At the PBE+D3(BJ) level, a neutral Mg monovacancy (site 1 of 2) in Mg2GeSiO6 (R3) (40-atom cell) shows a net spin magnetisation per cell of 2 μB and a largest local spin magnetic moment μ_spin of 0.246 μB.